First-principles data

[HSE06] SiO2/Si(001) stack, added S atom (bonded to 1 Si at 2.12 Å; 2.6 Å into the amorphous SiO2 from the interface) at a Si dangling bond (backed by three O) with added S (charge 0; spin moment 1 μB; 2.9 Å into the amorphous SiO2 from the interface) in a stack (remark: one small model of the interface): ground-state IAO charge of S = -0.18 e